DFT results

* reduced-density amorphous InGaZnO4 (ρ = 5.24 g cm⁻³), Zn atom (bonded to 4 O; 3.61 Å from the defect) at an O vacancy (charge 0; the missing O was bonded to 2 Ga and 1 Zn; nearest metals Ga at 1.7 Å, Ga at 1.8 Å, Zn at 1.9 Å, Zn at 2.9 Å and Zn at 3.6 Å): DFT-r2SCAN (remark: not checked against measurements; a learned potential made the glass; with the core hole its sign may differ) Zn 1s binding energy shift in the initial-state approximation, relative to the Zn mean in the pristine film 0.01 eV, initial-state contribution to the Zn 1s binding energy shift, referenced to the same atom with no defect present 0.06 eV
* Pca2₁ HfO2 with 6.25% Si on the cation sites, (001) film at 0% biaxial strain, one quasi-random Hf30Si2O64 cell, single domain, axis 1 the long one and 3 along the polarization as counted from fluorite: DFT-r2SCAN (remark: not checked against measurements) piezoelectric strain coefficient d33,f of a clamped thin film, normal to the film plane -5.42 pm/V
* germanium (Ge) (No. 227), in compression along [111], other stresses relaxed: DFT-r2SCAN (remark: not checked against measurements) ideal compressive strength (first maximum of the true stress) 22.3 GPa, compressive engineering strain at peak stress 17.4 %, theoretical strength as a fraction of the modulus of elasticity E 0.146
* interstitial H near the interfaces of the Hf0.5Zr0.5O2/SiO2 stack on Si(001), 1.5 Å into the amorphous Hf0.5Zr0.5O2 from interface 3, the second interface of SiO2 with Hf0.5Zr0.5O2, bonded to 1 O at charge +1, bonded to 1 Hf at charge -1: DFT-HSE06 (remark: one site in one model) net spin magnetic moment in charge state +1 0.00 Bohr magnetons, shortest interatomic distance from the H atom to a bonded neighbour, O, charge state +1 0.970 Å, q_IAO(H), charge state +1 0.42 e
* V_O in a-In-Ga-O (In:Ga = 1:1), 180-atom sample no. 2, Fermi level at the conduction band minimum, against ½O2: DFT-HSE06 (remark: a learned potential made the glass; not checked against measurements; corrected for the glass's own relaxation) formation energy of the most stable site plus percolation barrier for migration, charge +2 3.36 eV
* titanium trialuminide (TiAl3) (No. 139), nitrogen interstitial, most stable site, N next to 4 Al and 2 Ti: DFT-r2SCAN (remark: rough, from a coarse k-mesh) Ω_rel 3.0 Å^3
* the gas-phase dissociative ionization e⁻ + BMe2Cl → BMe2 + Cl⁺ + 2 e⁻: B2GP-PLYP-D3(BJ)//ωB97X-D3(BJ) (remark: not checked against measurements) thermochemical threshold Eth(0 K) 18.17 eV
* SiHI2 adsorbed on Si-terminated CoSi2(111) precovered with 6.3 I per nm², 1.12 nm² cell: r2SCAN+rVV10//rev-vdW-DF2 (remark: the same calculation in rev-vdW-DF2 missed its lab check on clean surfaces; an adsorbed state may be short-lived) coverage-induced change in adsorption energy from the clean surface (positive if weaker) 1.11 eV
* H interstitial in an amorphous In-Zn mixed oxide (In:Zn = 1:3 by moles of metal), 153-atom sample no. 3: HSE06 (relaxed in HSE06) (remark: a learned potential made the glass; the activation energy is too high, to judge by measurements) Em (long-range, from the deepest site), q = +1 1.53 eV
* SiClCH3* → CH3* + SiCl* on Si-terminated Mo3Si(110): optB88-vdW//rev-vdW-DF2 (remark: not checked against measurements) reaction energy for separately adsorbed reactants and products 0.29 eV
* dititanium carbide (Ti2C) (No. 227), r2SCAN structure: LAK + Boltzmann transport with a constant mean free path (remark: the same calculation in r2SCAN missed its lab check) apparent charge-carrier density from the modulus of the mean Hall constant at 295 K 1.23 ×10²² cm⁻³, Hall mobility μH at 295 K per nanometer of mean free path 1.99 cm² V⁻¹ s⁻¹
* Lu:HfO2 in the antipolar Pbca phase, 6.25 cation% Lu, with compensating V_O on 1.56% of O sites, stress-free, one quasi-random Hf30Lu2O63 cell: r2SCAN+rVV10 (remark: not checked against measurements) smallest pseudocubic lattice constant 5.003 Å, pseudocubic lattice parameter bpc, with apc ≤ bpc ≤ cpc 5.072 Å, longest pseudocubic axis 5.227 Å